With PBEsol, we obtain for Pd$_{2}$Pt$_{2}$Al$_{3}$Ge [P1] an average distance from Pt to its 7 nearest neighbors of 2.611 Å.